Simulation summary

(CH3)2NNH2* dissociation to CH3N(CH2)NH2* + H* on CH2CHCHCH2/Ru(0001) with 2.0 CH2CHCHCH2 species/nm² (1.02 nm² cell) was studied in harmonic transition-state theory on optB88-vdW//rev-vdW-DF2 (remark: the same calculation in rev-vdW-DF2 missed its lab check on clean surfaces' barriers; may be too fast, as any rise to the separated fragments isn't counted), where its 200 °C forward rate constant, log10(k/s⁻¹) equals 6.6, its 300 °C forward rate constant, log10(k/s⁻¹) equals 7.6 and its 400 °C forward rate constant, log10(k/s⁻¹) equals 8.4.